First-principles data

Ni5Si, (010)-cut slab, thickness ≈ 11 Å by DFT (PBEsol) => work function φ 4.6 eV
CuSbF6 (Fm-3m), neutral Cu interstitial, 32-atom cell by DFT (PBEsol) => near-Fermi-level density of states (DOS, window half-width ≈ 0.4 eV) 0.415 states/eV per atom, net spin magnetic moment per cell 0.000 μ_B, highest spin moment of any atom 0.000 μ_B